## LiSbS₂ [P4/mmm, no. 123], under 4 GPa pressure
DFT-PBEsol results
enthalpy difference with respect to the Pmmm structure: -289.8 meV/atom